Rh5Ge2Si(100) surface [Pbam], d_slab = 8.1 Å; r²SCAN+D3(BJ); density of electronic states g(E) within roughly 0.2 eV on either side of the Fermi level: 0.750 states/eV per atom
Pd2Ge [I4/mmm]; HSE06 hybrid DFT; density of electronic states g(E) within roughly 0.2 eV on either side of the Fermi level: 0.244 states/eV per atom; avg. Fermi velocity vF: 11.04 10⁵ m/s
Ca4Ag2InGa [R-3m]; r²SCAN+SOC; density of electronic states g(E) within roughly 0.2 eV on either side of the Fermi level: 0.592 states/eV per atom
Mg6AuGa, (100) film, about 7 Å thick ({110} on the underlying tetragonal axes); DFT (PBEsol); density of electronic states g(E) within roughly 0.2 eV on either side of the Fermi level: 0.384 states/eV per atom
TiPdNiGa(110) surface [F-43m], d_slab = 6.4 Å; r2SCAN meta-GGA; density of electronic states g(E) within roughly 0.2 eV on either side of the Fermi level: 0.580 states/eV per atom
HfTiSi(010) surface [Pnma], d_slab = 9.1 Å; DFT (PBEsol); density of electronic states g(E) within roughly 0.2 eV on either side of the Fermi level: 0.980 states/eV per atom
Nb2IrPd, (110)-oriented film, ~8 Å thick; HSE06 hybrid DFT; density of electronic states g(E) within roughly 0.2 eV on either side of the Fermi level: 0.602 states/eV per atom
V2Te3 [C2/m], free-standing 2D crystal, 1-layer; r²SCAN+D3(BJ); density of electronic states g(E) within roughly 0.2 eV on either side of the Fermi level: 0.514 states/eV per atom
Ta4GaGeC2(11-20) surface [P-6m2], d_slab = 7.9 Å; r2SCAN meta-GGA; density of electronic states g(E) within roughly 0.2 eV on either side of the Fermi level: 0.458 states/eV per atom
AuSn [P4/mmm]; WC; density of electronic states g(E) within roughly 0.2 eV on either side of the Fermi level: 0.440 states/eV per atom; avg. Fermi velocity vF: 11.77 10⁵ m/s
MgYAu4Zn2 [R-3m], (11-20) surface, 11.2 Å film; r2SCAN meta-GGA (remark: doubtful); density of electronic states g(E) within roughly 0.2 eV on either side of the Fermi level: 0.461 states/eV per atom
LaPdBi2, (101)-oriented film, ~8 Å thick, indexed on the ordered crystal's axes; HSE06 hybrid DFT; density of electronic states g(E) within roughly 0.2 eV on either side of the Fermi level: 0.505 states/eV per atom
VRh3(0001) surface [P6_3/mmc], d_slab = 12.8 Å; r²SCAN+rVV10; density of electronic states g(E) within roughly 0.2 eV on either side of the Fermi level: 1.003 states/eV per atom
WPtAu [P4/nmm], (100) surface, 6.9 Å film; HSE06 hybrid DFT; density of electronic states g(E) within roughly 0.2 eV on either side of the Fermi level: 0.485 states/eV per atom
MgLaRhGe2(100) surface [I-4m2], d_slab = 8.3 Å; DFT (PBEsol); density of electronic states g(E) within roughly 0.2 eV on either side of the Fermi level: 0.606 states/eV per atom
HfTa2NbN4(11-20) surface [P3m1], d_slab = 4.5 Å; mBEEF; density of electronic states g(E) within roughly 0.2 eV on either side of the Fermi level: 0.582 states/eV per atom
rock-salt InAs(110) surface, d_slab = 16.0 Å; r²SCAN+SOC; density of electronic states g(E) within roughly 0.2 eV on either side of the Fermi level: 0.528 states/eV per atom
SmCo2Si2 [I4/mmm], (101) surface, 10.8 Å film; DFT (PBEsol); density of electronic states g(E) within roughly 0.2 eV on either side of the Fermi level: 2.245 states/eV per atom; spin polarization near EF: 69.48 %; highest spin moment of any atom: 5.542 μ_B
Ir5Rh4 [I4/mmm], (100) surface, 4.0 Å film; HLE17; density of electronic states g(E) within roughly 0.2 eV on either side of the Fermi level: 1.972 states/eV per atom
BaPt3(11-20) surface [R-3m], d_slab = 4.5 Å; DFT (PBEsol); density of electronic states g(E) within roughly 0.2 eV on either side of the Fermi level: 0.645 states/eV per atom
TiMoSeTe3 [C2/m], free-standing 2D crystal, 1-layer; TM; density of electronic states g(E) within roughly 0.2 eV on either side of the Fermi level: 0.638 states/eV per atom
Sc3RhCo2Ge3(010) surface [Amm2], d_slab = 11.0 Å; HISS; density of electronic states g(E) within roughly 0.2 eV on either side of the Fermi level: 0.323 states/eV per atom
CaSc4Zn5 [P4/mmm]; HISS; density of electronic states g(E) within roughly 0.2 eV on either side of the Fermi level: 0.458 states/eV per atom
Pt4Pd3(010) surface [Immm], d_slab = 9.8 Å; r²SCAN+SOC; density of electronic states g(E) within roughly 0.2 eV on either side of the Fermi level: 1.608 states/eV per atom
Co [Fm-3m], (111) surface, 10.0 Å film; TM; density of electronic states g(E) within roughly 0.2 eV on either side of the Fermi level: 0.977 states/eV per atom; spin polarization near EF: -70.62 %; highest spin moment of any atom: 1.788 μ_B
MnSi2, (001)-oriented film, thickness ≈ 15 Å, Ge substituted for the outermost Si; r2SCAN meta-GGA; density of electronic states g(E) within roughly 0.2 eV on either side of the Fermi level: 0.420 states/eV per atom; spin polarization near EF: -39.09 %; highest spin moment of any atom: 2.458 μ_B
Pt3AgCu8(001) surface [C2/m], d_slab = 19.2 Å; HSE06 hybrid DFT; density of electronic states g(E) within roughly 0.2 eV on either side of the Fermi level: 0.217 states/eV per atom
Ti2NbSi6(001) surface [C222], d_slab = 13.1 Å; r2SCAN meta-GGA; density of electronic states g(E) within roughly 0.2 eV on either side of the Fermi level: 0.518 states/eV per atom
Ba3CuIn(010) surface [C2/m], d_slab = 8.6 Å; r2SCAN meta-GGA; density of electronic states g(E) within roughly 0.2 eV on either side of the Fermi level: 1.021 states/eV per atom
Pt4PdZn5(101) surface [P4/mmm], d_slab = 11.2 Å; r2SCAN meta-GGA; density of electronic states g(E) within roughly 0.2 eV on either side of the Fermi level: 0.275 states/eV per atom
RhSbO4(100) surface [I4_1md], d_slab = 9.8 Å; r2SCAN meta-GGA; density of electronic states g(E) within roughly 0.2 eV on either side of the Fermi level: 0.275 states/eV per atom
Ca3RhGa3Ge2 [P-62m], (10-10) surface, 11.9 Å film; BEEF-vdW; density of electronic states g(E) within roughly 0.2 eV on either side of the Fermi level: 0.596 states/eV per atom